Formula & Space group & Case & Theory & Remark & Result \\
\hline
Mg1 Pb1 S2 Se2 Zn2 & Cm & - & TASK & - & calculated band gap 2.18 eV \\
B1 Ga1 N2 & P3m1 & (0001) plane strained biaxially by -2% & HSE06 & doubtful & electron band mass 0.42 m_e \\